r2SCAN predicts that an O atom (bonded to 2 In and 1 Ga at 1.85 to 2.21 Å) in amorphous InGaO_x (In/Ga = 3/1) (defect-free quenched configuration #4) (remark: such values missed their lab check; a learned potential made the glass) has a C_Q(¹⁷O) of 4.89 MHz and an EFG tensor asymmetry of 0.84.

r2SCAN predicts that an O atom (bonded to 1 In and 3 Zn; 3.68 Å from the defect) at an O vacancy holding one H (charge -1; as H on metal; the missing O was bonded to 2 Ga and 1 Zn; nearest metals Ga at 1.8 Å, Zn at 1.9 Å, Ga at 2.7 Å, Ga at 3.1 Å and Ga at 3.4 Å) in amorphous In-Ga-Zn oxide (In:Ga:Zn = 1:1:4) (remark: such values missed their lab check; a learned potential made the glass; it may ionize in a larger cell; metals trap two of the electrons, and in HSE06 such forms are almost never as stable as charge +1) has a C_Q(¹⁷O) of 3.32 MHz and an EFG tensor asymmetry of 0.74.

r2SCAN predicts that an O atom (bonded to 1 In and 2 Ga at 1.85 to 2.19 Å) in amorphous InGaZnO₄ (defect-free quenched configuration #3) (remark: such values missed their lab check; a learned potential made the glass) has a C_Q(¹⁷O) of 4.13 MHz and an EFG tensor asymmetry of 0.42.

HSE06 on r²SCAN geometries predicts that an O atom (of a hydroxyl; neighbours Ga at 1.88 Å (which has 4 O), Ga at 1.96 Å (4 O); H at 0.991 Å; 0.99 Å from the defect) at interstitial H (charge +1; as a hydroxyl; nearest metals Ga at 2.4 Å, Ga at 2.4 Å, In at 2.9 Å, In at 3.1 Å and Ga at 3.1 Å) in amorphous In-Ga-Zn oxide (In:Ga:Zn = 2:2:1) (remark: such values missed their lab check; a learned potential made the glass) has a C_Q(¹⁷O) of 6.87 MHz and an EFG tensor asymmetry of 0.66.

LAK on r²SCAN geometries gives an O atom (bonded to 3 In; to 3 In and 1 Zn without the defect; 3.50 Å from the defect) at interstitial H (charge -1; as a hydroxyl; nearest metals In at 2.3 Å, Zn at 2.4 Å, In at 2.6 Å, In at 2.7 Å and In at 3.4 Å) in amorphous oxide with a metal composition of In:Ga:Zn = 4:1:1 (remark: such values missed their lab check; a learned potential made the glass; it may ionize in a larger cell; metals trap two of the electrons, and in HSE06 such forms are almost never as stable as charge +1; includes a lasting rearrangement of the glass) a C_Q(¹⁷O) of 4.02 MHz.

r2SCAN gives an O atom (bonded to 3 In and 1 Ga; 3.20 Å from the defect) at interstitial H (charge -1; as a hydroxyl; nearest metals Ga at 2.3 Å, In at 2.5 Å, In at 2.5 Å, In at 2.8 Å and Ga at 2.9 Å) in amorphous In-Ga-Zn oxide (In:Ga:Zn = 3:1:1) (remark: such values missed their lab check; a learned potential made the glass; it may ionize in a larger cell; metals trap two of the electrons, and in HSE06 such forms are almost never as stable as charge +1; includes a lasting rearrangement of the glass) a C_Q(¹⁷O) of -3.32 MHz and an EFG tensor asymmetry of 0.50.

r2SCAN predicts that an O atom (bonded to 1 In and 2 Ga; 2.45 Å from the defect) at an O vacancy holding one H (charge -1; as H on metal; the missing O was bonded to 2 In and 1 Ga; nearest metals Ga at 1.8 Å, In at 1.8 Å, In at 2.0 Å, Ga at 3.2 Å and Ga at 3.2 Å) in amorphous oxide with a metal composition of In:Ga:Zn = 1:3:2 (remark: such values missed their lab check; a learned potential made the glass; it may ionize in a larger cell; metals trap two of the electrons, and in HSE06 such forms are almost never as stable as charge +1) has a C_Q(¹⁷O) of 5.67 MHz and an EFG tensor asymmetry of 0.48.

HSE06 on r²SCAN geometries gives an O atom (bonded to 2 In, 1 Ga and 1 Zn; 2.54 Å from the defect) at interstitial H (charge -1; as H on metal; nearest metals In at 1.8 Å, Ga at 2.2 Å, Zn at 2.3 Å, In at 3.1 Å and In at 3.3 Å) in amorphous oxide with a metal composition of In:Ga:Zn = 3:1:2 (remark: such values missed their lab check; a learned potential made the glass; usually not the lowest form at this charge) a C_Q(¹⁷O) of 3.45 MHz.

r2SCAN gives an O atom (bonded to 1 In and 3 Zn at 1.97 to 2.14 Å) in amorphous oxide with a metal composition of In:Ga:Zn = 2:1:3 (defect-free quenched configuration #2) (remark: such values missed their lab check; a learned potential made the glass; the sign means little, as η is near 1) a C_Q(¹⁷O) of 2.71 MHz and an EFG tensor asymmetry of 0.90.

HSE06 on r²SCAN geometries predicts that an O atom (bonded to 3 Ga; 2.68 Å from the defect) at an O vacancy (charge +2; the missing O was bonded to 3 Ga; nearest metals Ga at 2.4 Å, Ga at 2.5 Å, Ga at 2.6 Å, Ga at 3.5 Å and Ga at 3.5 Å) in amorphous Ga₂O₃ (remark: such values missed their lab check; a learned potential made the glass; includes a lasting rearrangement of the glass; the sign means little, as η is near 1) has a C_Q(¹⁷O) of -5.79 MHz.

LAK on r²SCAN geometries gives an O atom (bonded to 1 In and 2 Ga; 3.56 Å from the defect) at an O vacancy (charge 0; the missing O was bonded to 2 In and 2 Ga; nearest metals Ga at 1.8 Å, In at 1.8 Å, Ga at 2.2 Å, In at 2.8 Å and Ga at 3.5 Å) in amorphous InGaO_x (In/Ga = 1/2) (remark: such values missed their lab check; a learned potential made the glass; includes a lasting rearrangement of the glass) a C_Q(¹⁷O) of 4.76 MHz.

r²SCAN with semicore states predicts that an O atom (bonded to 3 Ga at 1.84 to 1.88 Å) in amorphous GaZnO_x (Ga/Zn = 2/1) (defect-free quenched configuration #1) (remark: such values missed their lab check; a learned potential made the glass) has a C_Q(¹⁷O) of 5.64 MHz.